First-principles data

[PBEsol on HSE06 geometries] zinc blende SiGe, N_{Si}, an ordered alloy, charge 0, spin 1/2, about Td symmetry: net unpaired spin on all germanium atoms combined = 0.55 electrons, net unpaired spin on all nitrogen atoms combined = 0.09 electrons, net unpaired spin on all silicon atoms combined = 0.36 electrons